bond cleavage in CH3CH2I* yielding C2H5* and I* on the (110) facet of Mo after preadsorption of 2.3 C5H4Et per nm², 1.75 nm² cell by harmonic transition-state theory on optB88-vdW//rev-vdW-DF2 (remark: the same calculation in rev-vdW-DF2 missed its lab check on clean surfaces' barriers; the barrier may be too high, as the path starts above the reactants' lowest state; the barrier may be too low, as DFT didn't follow the whole path; any barrier to entering the layer is left out) → log10 of the reaction probability per collision from the gas (300 °C, if the layer doesn't block it) 0.0
amorphous SiO2 with an amorphous Al2O3 overlayer, O atom (bonded to 3 Al at 1.74 to 1.84 Å; 2.1 Å from the defect's centre; 1.8 Å into the amorphous Al2O3 from the interface) at an O vacancy (charge 0; 0.5 Å into the amorphous Al2O3 from the interface) in a stack by PBEsol ΔSCF on HSE06 geometries (remark: atoms' shifts narrowly missed their lab check; one small model of the interface) → core-level O 1s binding-energy shift (relative to the mean line inside the amorphous Al2O3 without the defect) 0.15 eV, initial-state part of the O 1s shift (relative to the mean line inside the amorphous Al2O3 without the defect) 0.20 eV, final-state (screening) part of the O 1s shift (relative to the mean line inside the amorphous Al2O3 without the defect) -0.05 eV
earliest intermediate in the hydrolysis under H3O⁺ acid of the Si-O bond joining Si(OH)2F to OSi(OH)3 (a SiO2 cluster model) in water, 1 further explicit water, etchant at 1 mol/L, associative path; at this point: adduct by ωB97M-V/SMD//B3LYP-D4 → Si-O Wiberg bond order (bond to the leaving group) 0.69, intrinsic atomic orbital charge on the central Si 1.97 e, intrinsic atomic orbital charge on the leaving O -1.02 e
gas-phase reaction TiEt4 + H2S → TiEt3(SH) + C2H6 by ωB97M(2)//PBE0-D3(BJ) (remark: not checked against measurements; the barrier from the reactants' complex may be much higher) → activation enthalpy at 298 K (one step, from separated reactants) 24.8 kJ/mol
inverse spinel SnZn2O4 (P4122, no. 91), In dopant on a Sn site (InSn) by DD-RSH-CAM (remark: a charge may not be stable; the carriers may be the host's own; the host's gap may be too wide; this method missed its lab check) → transition level above valence band (+1/0) 1.72 eV, transition level below conduction band (+1/0) 3.06 eV
W replacing Mo at the (211) twin in C11b-structured MoSi2, substituting on the most compressed Mo site, one solute atom per 0.85 nm² by r2SCAN meta-GGA (remark: not checked against measurements) → segregation energy from a substitutional site in bulk MoSi2 (negative if bound) 0.03 eV
β-Si3N4(0001) with 6.0 Si–H bonds and 6.0 NH groups per nm², one impact of a neutral 25 eV Ar atom, incident along the normal, aimed at a point 0.1 Å from the highest Si atom, on a line that passes 0.90 Å from H 1.0 Å above the top and 0.10 Å from Si 0.1 Å below the top, slab at 0 K, depths below the host's highest atom, negative above it by r2SCAN molecular dynamics (remark: one trajectory, not a mean) → kinetic energy of the projectile (at 1.2 fs) 25.00 eV, kinetic energy of the projectile (at 7.1 fs) 24.83 eV, kinetic energy of the projectile (at 13 fs) 23.68 eV, kinetic energy of the projectile (at 18.9 fs) 20.53 eV, kinetic energy of the projectile (at 26.3 fs) 9.71 eV, kinetic energy of the projectile (at 28.4 fs) 5.15 eV
interstitial hydrogen near the interface of an Al2O3 layer on In-terminated InAs(001), 0.1 Å into the amorphous Al2O3 from interface 2, the lower cation-terminated (001) face of InAs against Al2O3, bonded to 1 O at charge +1, bonded to 1 O at charge -1 by HSE06 hybrid DFT (remark: one site in one model; the H stays a proton, with its electrons on the stack's own atoms; a charge may be bound only by the small cell) → net spin moment (charge state 0) 1 μB, length of the H atom's shortest bond, to O (charge state 0) 0.967 Å, intrinsic atomic orbital (IAO) charge of the H atom (charge state 0) 0.37 e, largest Hirshfeld spin of one atom, on In (charge state 0) 0.20 μB
Pca2₁ HfO2 with La on 6.25% and V on 6.25% of the cation sites, stress-free, one quasi-random Hf28La2V2O64 cell by DFT (PBEsol) (remark: not checked against measurements) → lattice constant a 5.285 Å, lattice constant b 5.042 Å, lattice constant c 5.082 Å
hexagonal BN, C-Mg pair (CB–MgB), at the measured lattice, charge 0, atom: Mg with 4 N at 1.88 to 2.20 Å, part of the defect by r2SCAN ΔSCF (remark: such values missed their lab check, which had only other elements; the frozen core may make Mg's shifts 10 to 20% too large) → core-level Mg 2p binding-energy shift (relative to Mg on B's site at charge -1) 1.33 eV, initial-state part of the Mg 2p shift (relative to Mg on B's site at charge -1) 1.32 eV, final-state (screening) part of the Mg 2p shift (relative to Mg on B's site at charge -1) 0.01 eV
Ga2O3 with an amorphous structure, Ga atom (bonded to 4 O at 1.81 to 1.93 Å), defect-free, quenched sample 5 by r2SCAN with semicore states (remark: such values missed their lab check; a learned potential made the glass) → quadrupole coupling C_Q of ⁷¹Ga 32.9 MHz
bilayer of GaSe-type GaInSe2 (Se-In-Ga-Se from the bottom) on SnSe2 sliding from AbC AbbA to AbC BccB stacking, sites lettered from the bottom, anions in capitals, strained to a common lattice by rev-vdW-DF2 (remark: not checked against measurements) → lattice constant 3.871 Å, change in the electrostatic potential step (vacuum above minus below) -9.6 mV, switchable 2D polarization (half the magnitude of the change in the vertical dipole per area) 0.042 pC/m
trigonal Al3Cu2 (P-3m1, no. 164), free-standing (0001) slab, 1 nm thick,, 10 atomic layers, both faces Al-terminated and cut 0.95 Å above the next Cu layer by RPBE on rescaled r2SCAN geometries (remark: not checked against measurements) → excess energy over the bulk crystal (0 K) 0.203 eV/atom, excess energy per nominal surface area (0 K) 1.08 J/m²
c-Si, interstitial Cu atom (Cu_i), charge 0, spin 1/2, about Td symmetry, nucleus: Cu with 10 Si at 2.42 to 2.76 Å, part of the defect and with the most spin by PBEsol on HSE06 geometries (remark: transition-metal guests' couplings missed their lab check; probably depends on the cell's size) → isotropic ⁶³Cu hyperfine coupling a 1314 MHz, axial ⁶³Cu hyperfine coupling b (A∥ = a + 2b) 0.00 MHz
4H-SiC (P63mc), F on C's site next to Mg on Si's site, 4H polytype, charge -1, Cs symmetry by HSE06 at r2SCAN's lattice → bond length F-Si (at the defect) 1.637 Å
antipolar orthorhombic (Pbca) HfO2 with Er on 6.25% of the cation sites and compensating vacancies on 1.56% of the O sites, clamped to the polar phase's (001) plane at -2% biaxial strain, in its own lowest orientation, one quasi-random Hf30Er2O63 cell by r2SCAN+rVV10 → mean Bader charge of Er 2.22 e, mean Bader charge of Hf 2.72 e, mean Bader charge of O -1.37 e